DFT results

Q: What does LDA give for In₂MgH₈ (P3̄m1, No. 164)?
A: The CBM effective mass is 0.62 mₑ.